HSE06+D3 predicts that C$_{28}$H$_{30}$O$_2$S$_2$ in P-1, triclinic (4 GPa) has a calculated E$_g$^dir of 1.325 eV and a harmonic mean of the directional hole effective masses of 1.519 m₀.
r²SCAN gives LaLuP2 in Imma a formation energy from the elements of -1.75 eV atom⁻¹.
MACE-MPA-0 (machine-learned potential) gives Zn$_4$P$_2$BrCl in I-4, tetragonal a mean atomic volume of 23.5 Å³ per atom.
PBEsol predicts that CoPd in Pmma, orthorhombic has a M$_{orb}$ for the most magnetic atomic species of 0.092 Bohr magnetons.
MACE-MPA-0 (machine-learned potential) gives MgSc$_3$N in Cmmm, orthorhombic an isotropic shear modulus μ (Hill approximation) of 48.55 GPa, a Young's modulus (Voigt–Reuss–Hill average) of 121.5 GPa, a VRH Poisson's ratio of 0.251, a longitudinal wave velocity of the polycrystalline aggregate of 6.895 km/s, a v$_t$ (polycrystal) of 3.975 km/s and an elastic-constant Debye temperature T$_D$ of 494.9 K.
HSE06 predicts that MoPt$_3$ in Pm-3m, cubic (under biaxial strain of +0.75% in the (001) plane) has a calculated energy band gap of 0.00 eV.
LDA gives Ta$_2$WFe in P4/mmm, tetragonal (FM ordering) a net spin moment of 0.12 μ_B/atom.
r²SCAN gives Na$_2$InH$_5$ in P4/mmm, tetragonal a lowest zone-centre optic mode frequency (negative when imaginary) of -426.9 cm-1.